- Al diffusion along the coincidence interface of Cu(111) with Ru(0001), matched at 13:12 surface cells, rotated by 16.1°, Ru strained by -2.7% and -2.7%: DFT-PBEsol (remark: the same calculation in r2SCAN missed its lab check; an idealized interface) Al–V pair migration energy along [-101] (Cu sites) 0.88 eV, Al–V pair migration energy along [1-21] (Cu sites) 0.88 eV, activation energy for migration of the Al interstitial or interstitialcy along [-101] 0.45 eV, activation energy for migration of the Al interstitial or interstitialcy along [1-21] 0.45 eV